DFT results

crystal, system, functional, remark, result
"Si(111), with one H on each top Si atom", "reaction Si-H* + SiCl4 → Si-SiCl3* + HCl (ligand exchange on a hydrogen-ended surface), 1.15 nm² cell", transition-state theory on RPBE//r2SCAN+rVV10, not checked against measurements, decadic logarithm of the rate of passage over the barrier (s⁻¹ per empty site) starting from gas at 1 Torr and 100 °C -42.0; decadic logarithm of the rate of passage over the barrier (s⁻¹ per empty site) starting from gas at 1 Torr and 200 °C -32.6; decadic logarithm of the rate of passage over the barrier (s⁻¹ per empty site) starting from gas at 1 Torr and 300 °C -26.5; decadic logarithm of the rate of passage over the barrier (s⁻¹ per empty site) starting from gas at 1 Torr and 400 °C -22.1
"a-SiO2 surface, OH coverage 4.1 nm⁻²", "reaction O-SiHMe2* + H2O → O-SiMe2(OH)* + H2 (co-reactant's ligand exchange; following O-H* + SiH2Me2 → O-SiHMe2* + H2; the grafted Si is bonded to one O of the surface), 1.45 nm² simulation cell", transition-state theory on ωB97M-V//r2SCAN+rVV10, r2SCAN+rVV10 missed its lab check on barriers; one patch of a glass that a learned potential made, "decadic logarithm of the rate per available site in 1/s, from the gas phase over the barrier, at 1 Torr and 100 °C -12.1; decadic logarithm of the rate per available site in 1/s, from the gas phase over the barrier, at 1 Torr and 200 °C -9.4; decadic logarithm of the rate per available site in 1/s, from the gas phase over the barrier, at 1 Torr and 300 °C -7.7; decadic logarithm of the rate per available site in 1/s, from the gas phase over the barrier, at 1 Torr and 400 °C -6.5; log₁₀ of the first-order rate constant for reaction from the adsorbed state, in s⁻¹, at 100 °C -7.9; log₁₀ of the first-order rate constant for reaction from the adsorbed state, in s⁻¹, at 200 °C -4.1"